RhAl2 (Fm-3m, no. 225) by RPA on RPBE's orbitals, for r2SCAN's lowest face -> surface energy by the RPA 1.41 J/m²
Ca2PdO3 (Immm, no. 71) by RPA on RPBE's orbitals, for r2SCAN's lowest face -> surface energy by the RPA 1.04 J/m²
TaNbC2 (R-3m) by RPA on RPBE's orbitals, for r2SCAN's lowest face -> surface energy by the RPA 1.98 J/m²
BaNbO3 (Cmcm, no. 63) by RPA on RPBE's orbitals, for r2SCAN+rVV10's lowest face -> surface energy by the RPA 0.59 J/m²
NaCl-type LaO by RPA on RPBE's orbitals, for r2SCAN+rVV10's lowest face -> surface energy by the RPA 1.07 J/m²
CuAlHf2N4 (P3m1, no. 156) by RPA on RPBE's orbitals, for r2SCAN's lowest face -> surface energy by the RPA 1.82 J/m²
ThPaC2 (R-3m) by RPA on RPBE's orbitals, for r2SCAN+rVV10's lowest face -> surface energy by the RPA 1.49 J/m²
B1 YS by RPA on RPBE's orbitals, for r2SCAN+rVV10's lowest face -> surface energy by the RPA 0.82 J/m²